| compound | symmetry | case | functional | result |
|---|---|---|---|---|
| MoIr | P4/mmm | - | PET-OMAD-S (machine-learned potential) | G_VRH 168.8 GPa; E_Hill 427.4 GPa; second-order elastic constant C11 595.4 GPa; second-order elastic constant C12 95.72 GPa; second-order elastic constant C13 214.3 GPa; second-order elastic constant C33 495.2 GPa |
| Ru2PtPd | P4/mmm | in the unit cell of Fe2PtPd | PBEsol | density of states N(E) averaged over approximately E_F ± 0.2 eV 1.312 states/eV per atom; Fermi velocity averaged over the Fermi surface 4.192 10⁵ m/s |